According to r²SCAN+rVV10//rev-vdW-DF2, the reaction Ru(Me-amd)2(CO)2* + O* → Ru(CH3NC(CH3)NCH2)(Me-amd)(CO)2* + OH* on Ru(0001) precovered with 7.5 O per nm² (1.59 nm² cell, Me-amd: N,N'-dimethylacetamidinate) (remark: the same calculation in rev-vdW-DF2 missed its lab check on clean surfaces' barriers) has an activation barrier from the separately adsorbed reactants of 1.64 eV.
According to optB88-vdW//rev-vdW-DF2, the reaction hfac* + CH3OH* → Hhfac* + CH3O* on Rh(100) (Hhfac: hexafluoroacetylacetone (enol), hfac: hexafluoroacetylacetonate) (remark: the same calculation in rev-vdW-DF2 missed its lab check; a lower minimum lies just before the saddle; the top lies below the separated reactants or products) has an activation barrier from the separately adsorbed reactants of -0.07 eV.
At the RPBE//rev-vdW-DF2 level, the reaction HF* + O* → OH* + F* on Al/Cu-terminated θ-CuAl2(101) shows an activation barrier from the separately adsorbed reactants of 0.11 eV.
At the r²SCAN+rVV10//rev-vdW-DF2 level, the reaction NiH(tmeda)Cl* + H* → Ni(tmeda)Cl* + H2* on Al-terminated Ni2Al3(10-11) (tmeda: tetramethylethylenediamine) (remark: the same calculation in rev-vdW-DF2 missed its lab check) shows an activation barrier from the separately adsorbed reactants of 1.52 eV.